With r²SCAN, we obtain for Rb3Gd(PO4)2 [P-3m1] a P 3p PDOS per atom integrated over occupied states of 1.1, an occupied P 3p band centre relative to the VBM of -4.67 eV, an O 2p PDOS per atom integrated over occupied states of 5.1 and an occupied O 2p band centre relative to the VBM of -2.38 eV.
With r²SCAN, we obtain for GePtTe [Pca21] a Te 5s PDOS per atom integrated over occupied states of 1.8, an occupied Te 5s band centre relative to the VBM of -11.75 eV, a Te 5p PDOS per atom integrated over occupied states of 4.1 and an occupied Te 5p band centre relative to the VBM of -3.55 eV.
Calculations on Mo2Ni3O11Se [P-1] with r2SCAN+U yield an O 2p PDOS per atom integrated over occupied states of 4.9 and an occupied O 2p band centre relative to the VBM of -3.31 eV.
With r²SCAN, we obtain for Ta4Pt2C [Fd-3m] a Ta 5d PDOS per atom integrated over occupied states of 3.9, an occupied Ta 5d band centre relative to EF of -2.87 eV, a Pt 5d PDOS per atom integrated over occupied states of 8.8, an occupied Pt 5d band centre relative to EF of -4.44 eV, a C 2p PDOS per atom integrated over occupied states of 3.4 and an occupied C 2p band centre relative to EF of -4.43 eV.
Calculations on AgBr8Ga2In [P-3] with r2SCAN+rVV10 yield an Ag 4d PDOS per atom integrated over occupied states of 9.9, an occupied Ag 4d band centre relative to the VBM of -1.94 eV, an In 5s PDOS per atom integrated over occupied states of 2.0, an occupied In 5s band centre relative to the VBM of -2.44 eV, an In 5p PDOS per atom integrated over occupied states of 0.6 and a Ga 4s PDOS per atom integrated over occupied states of 1.0.
With r²SCAN, we obtain for Pd4Cu3Ge2 [C2/m] a Pd 4d PDOS per atom integrated over occupied states of 9.4, an occupied Pd 4d band centre relative to EF of -3.55 eV, a Cu 3d PDOS per atom integrated over occupied states of 9.8, an occupied Cu 3d band centre relative to EF of -2.81 eV, a Ge 4s PDOS per atom integrated over occupied states of 1.5 and an occupied Ge 4s band centre relative to EF of -9.44 eV.
With r²SCAN, we obtain for V4GeSiN2 [P-6m2] a Si 3p PDOS per atom integrated over occupied states of 2.9, an occupied Si 3p band centre relative to EF of -4.01 eV, a N 2p PDOS per atom integrated over occupied states of 4.1 and an occupied N 2p band centre relative to EF of -6.41 eV.
With r2SCAN+rVV10, we obtain for O6PbV2 [C2/m] a Pb 6s PDOS per atom integrated over occupied states of 1.8, an occupied Pb 6s band centre relative to the VBM of -4.94 eV, a Pb 6p PDOS per atom integrated over occupied states of 0.8, an occupied Pb 6p band centre relative to the VBM of -3.58 eV, a V 3d PDOS per atom integrated over occupied states of 2.9 and an occupied V 3d band centre relative to the VBM of -3.59 eV.
With r2SCAN+U, we obtain for CuIrO5Sr [C2/c] a Cu 3d PDOS per atom integrated over occupied states of 9.2, an occupied Cu 3d band centre relative to EF of -4.05 eV, an Ir 5d PDOS per atom integrated over occupied states of 6.1, an occupied Ir 5d band centre relative to EF of -5.26 eV, an O 2p PDOS per atom integrated over occupied states of 5.0 and an occupied O 2p band centre relative to EF of -3.49 eV.
Calculations on Ca2CuSi [P21/m] with r²SCAN yield a Cu 3d PDOS per atom integrated over occupied states of 9.8, an occupied Cu 3d band centre relative to EF of -3.18 eV, a Si 3p PDOS per atom integrated over occupied states of 4.2 and an occupied Si 3p band centre relative to EF of -2.03 eV.
With r²SCAN, we obtain for Fe2MnZn6 [C2/m] a Mn 3d PDOS per atom integrated over occupied states of 5.8, an occupied Mn 3d band centre relative to EF of -2.66 eV, a Fe 3d PDOS per atom integrated over occupied states of 6.9, an occupied Fe 3d band centre relative to EF of -2.37 eV, a Zn 3d PDOS per atom integrated over occupied states of 10 and an occupied Zn 3d band centre relative to EF of -7.79 eV.
With r2SCAN+rVV10, we obtain for Ba2GaSiP [P21/m] a Ba 5p PDOS per atom integrated over occupied states of 6.0, an occupied Ba 5p band centre relative to the VBM of -13.45 eV, a Ga 4s PDOS per atom integrated over occupied states of 1.2, an occupied Ga 4s band centre relative to the VBM of -6.89 eV, a Ga 4p PDOS per atom integrated over occupied states of 2.3 and a Si 3p PDOS per atom integrated over occupied states of 3.5.
With r²SCAN, we obtain for IKO6Ru [P312] an O 2p PDOS per atom integrated over occupied states of 4.8 and an occupied O 2p band centre relative to the VBM of -4.12 eV.
Calculations on Ga3IrNiRhTi3 [P-6] with r²SCAN yield a Ti 3d PDOS per atom integrated over occupied states of 2.8, an occupied Ti 3d band centre relative to EF of -2.24 eV, a Ni 3d PDOS per atom integrated over occupied states of 8.8, an occupied Ni 3d band centre relative to EF of -2.23 eV, a Rh 4d PDOS per atom integrated over occupied states of 8.3 and an occupied Rh 4d band centre relative to EF of -3.20 eV.
Calculations on Bi2MoTi4 [I4/mcm] with r²SCAN yield a Ti 3d PDOS per atom integrated over occupied states of 2.9, an occupied Ti 3d band centre relative to EF of -1.44 eV, a Mo 4d PDOS per atom integrated over occupied states of 5.4, an occupied Mo 4d band centre relative to EF of -2.33 eV, a Bi 6s PDOS per atom integrated over occupied states of 1.7 and an occupied Bi 6s band centre relative to EF of -11.18 eV.
With r²SCAN, we obtain for In7La3Ni4 [C2/m] a La 5d PDOS per atom integrated over occupied states of 2.3, an occupied La 5d band centre relative to EF of -2.27 eV, a La 4f PDOS per atom integrated over occupied states of 0.2, an occupied La 4f band centre relative to EF of -1.37 eV, a Ni 3d PDOS per atom integrated over occupied states of 8.9 and an occupied Ni 3d band centre relative to EF of -1.56 eV.
Calculations on Ga6In2Mg [P6/mmm] with r²SCAN yield a Ga 4p PDOS per atom integrated over occupied states of 2.2 and an occupied Ga 4p band centre relative to EF of -3.63 eV.
With r²SCAN, we obtain for Pt3Ru2 [R-3m] a Ru 4d PDOS per atom integrated over occupied states of 7.1, an occupied Ru 4d band centre relative to EF of -3.18 eV, a Pt 5d PDOS per atom integrated over occupied states of 8.9 and an occupied Pt 5d band centre relative to EF of -3.61 eV.
Calculations on Ag2GeHgTe4 [I-42m] with r2SCAN+rVV10 yield a Ge 4p PDOS per atom integrated over occupied states of 2.4, a Te 5s PDOS per atom integrated over occupied states of 1.8, an occupied Te 5s band centre relative to EF of -11.50 eV, a Te 5p PDOS per atom integrated over occupied states of 4.5 and an occupied Te 5p band centre relative to EF of -2.84 eV.
Calculations on In3Ni12V [P4/mmm] with r²SCAN yield an In 5p PDOS per atom integrated over occupied states of 2.5 and an occupied In 5p band centre relative to EF of -4.07 eV.
Calculations on HO4RbSe [P1] with r²SCAN yield a Rb 4p PDOS per atom integrated over occupied states of 6.0, an occupied Rb 4p band centre relative to the VBM of -7.65 eV, a H 1s PDOS per atom integrated over occupied states of 0.4, an occupied H 1s band centre relative to the VBM of -6.98 eV, a Se 4p PDOS per atom integrated over occupied states of 1.5 and an occupied Se 4p band centre relative to the VBM of -4.91 eV.
Calculations on GeO [Pbcm] with r2SCAN+rVV10 yield a Ge 4s PDOS per atom integrated over occupied states of 1.5, an occupied Ge 4s band centre relative to the VBM of -5.25 eV, a Ge 4p PDOS per atom integrated over occupied states of 1.3, an occupied Ge 4p band centre relative to the VBM of -3.54 eV, an O 2p PDOS per atom integrated over occupied states of 4.9 and an occupied O 2p band centre relative to the VBM of -4.44 eV.
Calculations on Ba2Al2S5 [C2/c] with r2SCAN+rVV10 yield a Ba 5p PDOS per atom integrated over occupied states of 6.0, an occupied Ba 5p band centre relative to the VBM of -11.87 eV, an Al 3p PDOS per atom integrated over occupied states of 1.7, a S 3p PDOS per atom integrated over occupied states of 5.1 and an occupied S 3p band centre relative to the VBM of -1.72 eV.
With r²SCAN, we obtain for CuGa3La2 [Fmmm] a Ga 4s PDOS per atom integrated over occupied states of 1.1, an occupied Ga 4s band centre relative to EF of -6.28 eV, a Ga 4p PDOS per atom integrated over occupied states of 2.3 and an occupied Ga 4p band centre relative to EF of -1.94 eV.
Calculations on C2H12N2O16S3U2 [P1] with r2SCAN+rVV10 yield an O 2p PDOS per atom integrated over occupied states of 4.7 and an occupied O 2p band centre relative to the VBM of -2.64 eV.
With r²SCAN, we obtain for Gd2RhGa4Ge2 [I4/mmm] a Ga 4s PDOS per atom integrated over occupied states of 1.0, an occupied Ga 4s band centre relative to EF of -6.83 eV, a Ga 4p PDOS per atom integrated over occupied states of 1.9, an occupied Ga 4p band centre relative to EF of -3.96 eV, a Ge 4s PDOS per atom integrated over occupied states of 1.3 and an occupied Ge 4s band centre relative to EF of -8.43 eV.
With r2SCAN+rVV10, we obtain for KPbLaBr6 [P-31c] a La 4f PDOS per atom integrated over occupied states of 0.2, an occupied La 4f band centre relative to the VBM of -0.89 eV, a Br 4p PDOS per atom integrated over occupied states of 5.5 and an occupied Br 4p band centre relative to the VBM of -1.26 eV.
With r²SCAN, we obtain for PdSr2 [Pnma] a Pd 4d PDOS per atom integrated over occupied states of 9.7 and an occupied Pd 4d band centre relative to EF of -2.71 eV.
With r²SCAN, we obtain for Ca2Ge2OSc2 [I4/mmm] an O 2p PDOS per atom integrated over occupied states of 5.0 and an occupied O 2p band centre relative to EF of -6.13 eV.
With r²SCAN, we obtain for Ga4In [I4/mmm] an In 5s PDOS per atom integrated over occupied states of 1.4, an occupied In 5s band centre relative to EF of -3.79 eV, an In 5p PDOS per atom integrated over occupied states of 1.2, an occupied In 5p band centre relative to EF of -4.06 eV, a Ga 4s PDOS per atom integrated over occupied states of 1.1 and an occupied Ga 4s band centre relative to EF of -6.12 eV.
Calculations on B6Cr2Eu [Immm] with r²SCAN yield a Eu 5d PDOS per atom integrated over occupied states of 1.8, an occupied Eu 5d band centre relative to EF of -4.29 eV, a Eu 4f PDOS per atom integrated over occupied states of 6.7, an occupied Eu 4f band centre relative to EF of -0.58 eV, a Cr 3d PDOS per atom integrated over occupied states of 5.1 and an occupied Cr 3d band centre relative to EF of -2.81 eV.
Calculations on CuTc2Zr3 [P4/mmm] with r²SCAN yield a Zr 4d PDOS per atom integrated over occupied states of 3.1, an occupied Zr 4d band centre relative to EF of -2.16 eV, a Tc 4d PDOS per atom integrated over occupied states of 6.3, an occupied Tc 4d band centre relative to EF of -1.89 eV, a Cu 3d PDOS per atom integrated over occupied states of 9.6 and an occupied Cu 3d band centre relative to EF of -3.40 eV.